DFT results

[r²SCAN+rVV10] K2PtI4Cl2 in I4/mmm: net magnetic moment μ = 0.0 μB per atom
[r²SCAN+U+rVV10] vanadium(II) oxide in Pm-3m: net magnetic moment μ = 0.0 μB per atom